Computed values

Formula & Space group & Case & Functional & Remark & Calculated maximum bandgap in the neighbourhood of the Fermi energy [eV] & Calculated ε(lowest unoccupied) − ε(highest occupied) [eV] & measured \\
\hline
Zn5S3Se2 & Cm & - & r2SCAN & - & 2.097 & 2.097 & - \\
indium monoselenide & Pnnm & Cl incorporated on the Se sublattice (ClSe), 1/16 substitution & r2SCAN & doubtful & 0.753 & 0.000 & undoped InSe (γ, R3m): band gap = 1.25 eV (single crystal, 298 K, PL peak energy, exfoliated multilayer flake about 20 nm thick, photoluminescence) \\
rutile MgF2 & P42/mnm & under +1.5% of biaxial strain in the (001) plane & PBE0@PBE & - & 9.788 & 9.788 & unstrained MgF2 (P42/mnm): band gap = 12.0 eV \\
ZnMgSe2 & P3m1 & neutral vacancy on the Zn sublattice (VZn) (site 1 of 3), 36-atom supercell & SCAN & - & 1.793 & 0.000 & - \\